DFT results

- ordered LiTa$_{0.5}$Nb$_{0.5}$O$_3$ (space group No. 146), R3-type order, 50% pairs of dissimilar atoms: DFT-PBE (remark: doubtful: it includes the strain energy of another functional's geometry) configurational energy relative to the ordered R3 structure containing 70% unlike pairs 99.00 meV/atom